r2SCAN gives Hf2CSe MAX phase an incompressibility of 169 GPa. r2SCAN predicts that Sr2PtZn3Ga4 in P-4m2 has a Sr 4d partial density of states at the Fermi level per eV per Sr atom of 0.51, a Pt 5d partial density of states at the Fermi level per eV per Pt atom of 0.37, a Zn 3d partial density of states at the Fermi level per eV per Zn atom of 0.014, a Ga 4s partial density of states at the Fermi level per eV per Ga atom of 0.061 and a Ga 4p partial density of states at the Fermi level per eV per Ga atom of 0.49.